{"formula": "Sc2InAlN4", "sg": "Cmmm", "xc": "SevenNet-l3i5 (machine-learned potential)", "lowest optical-branch frequency at the BZ center (negative for an imaginary mode) [cm⁻¹]": 128.4}
{"formula": "Co₃Au₃Sn₂", "sg": "No. 166", "xc": "PET-OMat-S (machine-learned potential)", "remark": "doubtful: it relaxed to a cell whose proportions differ from the given one's by over 8%", "lowest optical-branch frequency at the BZ center (negative for an imaginary mode) [cm⁻¹]": 44.75}
{"formula": "bismuth chloride", "sg": "No. 221", "case": "+1% (001) biaxial strain", "xc": "DFT-PBEsol", "remark": "doubtful", "lowest optical-branch frequency at the BZ center (negative for an imaginary mode) [cm⁻¹]": -69.19}
{"formula": "Co₃PdSi₈", "sg": "No. 65", "xc": "SevenNet-l3i5 (machine-learned potential)", "lowest optical-branch frequency at the BZ center (negative for an imaginary mode) [cm⁻¹]": 32.90}